Computed values

## a-Zr0.8Hf0.2O2 in contact with 4H-SiC
dielectric-dependent PBE0 results
remark: a learned potential made the glass
calculated insulator band gap: 5.525 eV

## Al in place of Ge at the interface of GeO2 on Ge(001), 1.55×10¹⁴ per cm²
HSE06 results
remark: a nearly equal site gives another shift; includes band bending; a lone dopant may differ; an idealized interface; this method failed its lab check
upward shift of the GeO2 band edges relative to germanium caused by the dopant: 1.94 eV